half-Heusler ScPtSb (F4̄3m, cubic), conduction electrons / r2SCAN with spin–orbit coupling (remark: The undoped crystal's own electrons and holes change the coefficient by 10 μV/K or more up to 10¹⁸ per cm³ at 600 K and up to 10¹⁹ at 900 K, and the second set's often at heavier doping and lower temperature too. Those values, of which some even have their sign reversed, hang on the gap, and on giving electrons and holes the same relaxation time. HSE06 gives these bands a gap of 0.79 eV) / Seebeck coefficient at 900 K (doping 1e+18 per cm³) 110 μV/K / Seebeck coefficient at 900 K (doping 1e+19 per cm³) -243 μV/K / Seebeck coefficient at 900 K (doping 1e+20 per cm³) -370 μV/K / Seebeck coefficient at 900 K (doping 1e+21 per cm³) -186 μV/K
CaZrGeO5 (P-1), at 600 K / r2SCAN / frequency below which heat is carried in 100 nm grains (50%) 114 cm-1 / frequency below which heat is carried in 100 nm grains (90%) 575 cm-1
olivine-type Tm₂ZnS₄ / r2SCAN / rms displacement at 298 K (S, a) 0.094 Å / rms displacement at 298 K (S, b) 0.095 Å / rms displacement at 298 K (S, c) 0.092 Å
Ga₂SnSe₄ (Cccm, orthorhombic), valence-band holes / r2SCAN with spin–orbit coupling / highest power factor over relaxation time (with a coefficient of at least 100 microvolt per K, 300 K) 6.8 ×10¹⁰ W/(m K² s)
SrHg₂Sn₂ (C2/m, monoclinic) / r2SCAN with spin–orbit coupling (remark: The undoped crystal's own electrons and holes change the coefficient by 10 μV/K or more up to 10²¹ per cm³ at 300 K, up to 10²¹ at 600 K and up to 10²¹ at 900 K, and the second set's often at heavier doping and lower temperature too. Those values, of which some even have their sign reversed, hang on the overlap, and on giving electrons and holes the same relaxation time. r2SCAN can close a real gap) / undoped carriers of each sign (300 K) 6.8e+20 per cm³ / undoped carriers of each sign (600 K) 7.1e+20 per cm³ / undoped carriers of each sign (900 K) 7.6e+20 per cm³
In₃AsSe₃ (Cm, monoclinic), valence-band holes / HSE06 with spin–orbit coupling / highest power factor over relaxation time (300 K) 14 ×10¹⁰ W/(m K² s) / highest power factor over relaxation time (600 K) 22 ×10¹⁰ W/(m K² s) / highest power factor over relaxation time (900 K) 26 ×10¹⁰ W/(m K² s)
CuSc₅S₈ (F4̄3m, cubic) / r2SCAN / electron Frohlich coupling 1.02 / electron polaron binding 46 meV / electron polaron mass 0.82 m_e / hole Frohlich coupling 1.83 / hole polaron binding 84 meV / hole polaron mass 3.8 m_e
MnIn₂TiO₆ (R3, rhombohedral) / r2SCAN+U and HSE06 / elastic constant (C11) 292 GPa / elastic constant (C12) 154 GPa / elastic constant (C13) 107 GPa / elastic constant (C33) 220 GPa / elastic constant (C44) 57.3 GPa / elastic constant (C14) 14.7 GPa